| crystal | space group | theory | remark | result |
|---|---|---|---|---|
| NaCrTe₂ | P3̄m1, No. 164 | r²SCAN+rVV10 | or more | maximum directional electron effective mass 50 m_0; maximum eigenvalue of the hole effective-mass tensor 50 m_0 |
| InC₂N₃ | P1̄, No. 2 | r²SCAN+rVV10 | - | static dielectric constant 13.9 |
| CsTe₂ | C2, No. 5 | r²SCAN+rVV10 | - | heat of formation -0.71 eV atom⁻¹ |
| Li₄MgAl | Immm, No. 71 | anisotropic Eliashberg theory in r²SCAN | - | superconducting transition temperature from anisotropic Eliashberg theory with the r2SCAN functional 0.3 K |